formula  symmetry  case  theory  remark  result
cubic CdS  F-43m  fully relaxed (111)[11-2] shear deformation  DFT (r2SCAN)  -  normal strain εn across the shear plane at γ = 21% -1.1 %; normal strain εn across the shear plane at γ = 24.5% -1.5 %; normal strain εn across the shear plane at γ = 28% -2.1 %; normal strain εn across the shear plane at γ = 31.5% -2.6 %; normal strain εn across the shear plane at γ = 35% -3.1 %; normal strain εn across the shear plane at γ = 38.5% -3.6 %
cubic VN  Fm-3m  fully relaxed (001)[110] shear deformation  DFT (r2SCAN)  in r2SCAN the structure is unstable, or nearly so, even before it's strained; run without spin, though a magnetic state lies lower at the highest stress  normal strain εn across the shear plane at γ = 21% 1.2 %; normal strain εn across the shear plane at γ = 24.5% 1.5 %; normal strain εn across the shear plane at γ = 28% 1.9 %; normal strain εn across the shear plane at γ = 31.5% 2.5 %; normal strain εn across the shear plane at γ = 35% 3.3 %; normal strain εn across the shear plane at γ = 38.5% 4.7 %
tetragonal Pt₂Si  I4/mmm  fully relaxed (011)[11-1] shear deformation  DFT (r2SCAN)  past the peak, where the crystal may have given way  normal strain εn across the shear plane at γ = 5.7% 0.0 %
cubic CoSi  P2₁3  B20 structure, (001)[100] slip system sheared, remaining stresses relaxed  DFT (r2SCAN)  -  normal strain εn across the shear plane at γ = 1.4% 0.0 %; normal strain εn across the shear plane at γ = 3.5% 0.1 %; normal strain εn across the shear plane at γ = 7% 0.2 %; normal strain εn across the shear plane at γ = 10.5% 0.5 %; normal strain εn across the shear plane at γ = 14% 0.9 %; normal strain εn across the shear plane at γ = 17.5% 1.3 %
cubic NaCl  Fm-3m  fully relaxed (110)[1-10] shear deformation  DFT (r2SCAN)  past the first instability in r2SCAN  normal strain εn across the shear plane at γ = 20.1% 6.3 %; normal strain εn across the shear plane at γ = 21% 6.7 %; normal strain εn across the shear plane at γ = 22.4% 7.5 %; normal strain εn across the shear plane at γ = 24.5% 8.6 %; normal strain εn across the shear plane at γ = 28% 10.7 %
cubic Co  Fm-3m  fully relaxed (111)[-1-12] shear deformation  DFT (PBEsol)  past the first instability in PBEsol  normal strain εn across the shear plane at γ = 17.5% 1.8 %; normal strain εn across the shear plane at γ = 21% 2.8 %; normal strain εn across the shear plane at γ = 24.5% 4.1 %; normal strain εn across the shear plane at γ = 28% 5.4 %; normal strain εn across the shear plane at γ = 31.5% 6.6 %
hexagonal Os  P6₃/mmc  fully relaxed (0001)[2-1-10] shear deformation  DFT (r2SCAN)  past the first instability in r2SCAN  normal strain εn across the shear plane at γ = 10.5% 1.0 %; normal strain εn across the shear plane at γ = 12.2% 1.2 %; normal strain εn across the shear plane at γ = 14% 1.5 %; normal strain εn across the shear plane at γ = 15.6% 1.8 %; normal strain εn across the shear plane at γ = 17.5% 2.2 %; normal strain εn across the shear plane at γ = 21% 3.1 %